Calculated properties

Q: What does r²SCAN give for LiScTe2 (space group P3m1)?
A: The mean atomic volume is 28.6 A^3/atom.

Q: What does GAM give for Hf4AuZn (space group Cmmm, no. 65)?
A: The mean atomic volume is 20.5 A^3/atom.

Task: estimate the r²SCAN result for MgZrCuZn (space group F-43m).
Answer: density 6.095 g/cc, average nearest-neighbour interatomic distance 2.786 angstrom, a-axis lattice constant 6.435 angstrom and average distance from the Zr site to its 8 nearest neighbors 2.786 angstrom

Q: What does DD-RSH-CAM give for Ca4PCl5 (space group C2/m, no. 12) (lattice fixed to that of Ca4PBr5)?
A: The theoretical band gap E_g is 4.39 eV.